Calculated properties

At the r²SCAN level, a sheet of Pt3Se4S2 (remark: doubtful: it includes the strain energy of another functional's geometry) shows a formation energy of -0.43 eV/atom.

At the PBEsol level, the (001) surface plane of MoAl₁₂ (space group Im3̄, #204) (d_slab = 7.5 Å) shows a mean distance to the nearest neighbour of 2.673 Å, a distance between the film's outermost nuclei of 6.293 Å and a shortest distance between two atoms of 2.641 Å.

At the LDA level, Zn substituting for In in tetragonal TlInSe2 (space group I4/mcm) (1 in 8) shows a substitution energy of 0.46 eV.

According to PBE, the (110) surface of rock-salt SrO (space group Fm-3m) (3.6 Å film) (remark: doubtful: it includes the strain energy of another functional's geometry) has a surface energy of 0.87 J/m2.